Simulation summary

Nb2PtGa3 (P63/mmc), (10-10) slab, 8.9 Å film | HSE06 | work function: 4.16 eV
Ti2W2CN (I-4m2), (100) slab, 6.3 Å film | vdW-DF | work function: 3.62 eV
Sc2TeSe (R-3m), (11-20) slab, 13.8 Å film | GAM | work function: 3.31 eV
FeNi4, (100) surface slab, about 7 Å thick ({211} on the underlying cubic axes) | r²SCAN | work function: 4.68 eV
Sc2HfIn3 (P4/mmm), (101) surface, 9.2 Å film | HSE06 | work function: 3.65 eV
ScHCl (R-3m), 2D sheet, 1 layer | rVV10 | work function: 3.98 eV
Au2Cu3Al2, (001) surface slab, about 13 Å thick (on the ordered crystal's own axes), with In for the outermost Al | PBEsol | work function: 4.23 eV
Au4InGa2, (10-11) surface slab, about 11 Å thick (on the ordered crystal's own axes), with Al for the outermost Ga | PBEsol | work function: 4.50 eV